First-principles data

crystal & system & theory & remark & result \\
\hline
excess Cu atom in non-crystalline Ti37Al27C36 & relaxation started from the biggest holes in the network, averaged over sites & PBEsol on r²SCAN geometries & the same calculation in r2SCAN missed its lab check; a learned potential made the glass; an estimate, as the glass settled further at some sites; other atoms move most in some hops; single hops understate the barrier to diffusion & insertion energy at the transition state of the easiest hop, with respect to bulk Cu 0.94 eV \\
excess Zr atom in non-crystalline W2C & relaxation started from the biggest holes in the network, averaged over sites & RPBE on r²SCAN geometries & the same calculation in r2SCAN missed its lab check; a learned potential made the glass; a lower path may be missing; an estimate, as the glass settled further at some sites; other atoms move most in some hops; single hops understate the barrier to diffusion & insertion energy at the transition state of the easiest hop, with respect to bulk Zr 2.61 eV \\
an extra In atom in amorphous Ta36Si14N50 & relaxed from the largest voids, mean over sites & PBEsol on r²SCAN geometries & the same calculation in r2SCAN missed its lab check; a learned potential made the glass; other atoms move most in some hops; the glass settled further at some sites; an estimate, as the glass settled further at some sites; single hops understate the barrier to diffusion & insertion energy at the transition state of the easiest hop, with respect to bulk In 3.13 eV \\